First-principles data

## fluorinated alpha-Al<sub>2</sub>O<sub>3</sub>(0001), 10.2 F/nm², reaction Al* + 3 F* + 3 Hdmae(g) → Al vacancy + Al(dmae)3(g) + 3 HF(g) (dmae = 2-dimethylaminoethoxide) at a top Al atom (originally bonded to 3 F and 3 O), reconstructed surface, 1.37 nm² cell
rev-vdW-DF2//r²SCAN+rVV10 results
remark: r2SCAN+rVV10 missed its lab check on which materials etch; the surface has many rebuilt forms, and lower ones may exist
overall reaction energy per atom removed: 3.99 eV

## α-quartz SiO2 (P3221), Al on Si's site next to Zr on Si's site, in its lowest form at each charge
hybrid DFT (HSE06) results
remark: the pair may not be bound; the supercell may bias an open shell's anisotropy; not checked against measurements
transition level above the valence band top at a hydrostatic volume change of -1.5% (0/-1): 1.588 eV
transition level above the valence band top at a hydrostatic volume change of +1.5% (0/-1): 1.553 eV
transition level above the valence band top at -2% biaxial strain in the (001) plane (0/-1): 1.603 eV
transition level above the valence band top at +2% biaxial strain in the (001) plane (0/-1): 1.541 eV
transition level above the valence band top at -1% strain under uniaxial stress along [100] in the most favourable orientation (0/-1): 1.574 eV
transition level above the valence band top at +1% strain under uniaxial stress along [100] in the most favourable orientation (0/-1): 1.556 eV

## Cl-terminated Si<sub>0.5</sub>Ge<sub>0.5</sub>(100)-(2×1) (one Cl per dimer atom), C atom (in C5H5; bonded to 2 H and 2 C) of reacted MgCp2 (turned into C10H10ClMg (with Cl from the slab, on Cl and Si)), adsorbed at an areal density of 0.82/nm²
r²SCAN on r²SCAN+rVV10 geometries results
remark: one random arrangement of the alloy; other products may be lower
Bader charge of C (ground state): -0.04 e
Bader charge of C (with the core hole, counting its charge): -1.14 e
adsorbate's gain of Bader electrons with the core hole (which overstates the charge transfer): 0.21

## Mn at the Σ5 (001) twist grain boundary in fcc Ir, substituting for Ir, 2.71 solute atoms per nm²
DFT (LDA) results
magnetic moment of the Mn solute: 3.17 μB

## Al<sub>2</sub>O<sub>3</sub>/4H-SiC(0001), Al atom (bonded to 5 O at 1.86 to 2.02 Å; 2.9 Å from the defect's centre; 4.3 Å into the amorphous Al2O3 from the interface at the C face (000-1) of 4H-SiC) at an O vacancy (charge +2; 5.3 Å into the amorphous Al2O3 from the interface at the C face (000-1) of 4H-SiC) in a stack
r²SCAN ΔSCF on HSE06 geometries results
remark: atoms' shifts narrowly missed their lab check; one small model of the interface; includes a wider rearrangement of the stack; the frozen core made Al's shifts 12% off in test molecules
core-level Al 2p binding-energy shift (relative to the same atom without the defect): 1.25 eV

## TaN (P-62m), P trapped at a vacancy of Ta, the lowest of the inequivalent Ta sites
RPBE on rescaled r²SCAN geometries results
remark: not checked against measurements; the small cell strains the interstitial, raising its energy; includes the vacancy's move to another kind of site
log10 of the vacancies per host atom needed to trap half of the P (100 °C): -41.2
log10 of the vacancies per host atom needed to trap half of the P (400 °C): -22.8
log10 of the vacancies per host atom needed to trap half of the P (800 °C): -14.3

## a-In-Zn-O (cation ratio In:Zn = 5:1), O atom (bonded to 4 In; 3.35 Å from the defect) at an O vacancy (charge 0; the missing O was bonded to 3 In; nearest metals In at 1.8 Å, In at 1.9 Å, In at 2.2 Å, Zn at 3.4 Å and Zn at 3.5 Å)
LAK on r²SCAN geometries results
remark: such values missed their lab check; a learned potential made the glass; it may ionize in a larger cell; includes a lasting rearrangement of the glass
quadrupole coupling C_Q of ¹⁷O: 2.88 MHz

## Al<sub>3</sub>O<sub>3</sub>N (amorphous), one triplet O2 molecule, most stable site in a single supercell, center 2.43 Å from the nearest unperturbed host atom, shortest guest–host distance d(O–O) = 2.54 Å
r²SCAN on r²SCAN+rVV10 geometries results
remark: not checked against measurements; a learned potential made the glass; bonds of the glass change; the search can miss sites where the gas takes an electron or reacts
solution energy (from the free gas, negative if bound): 1.02 eV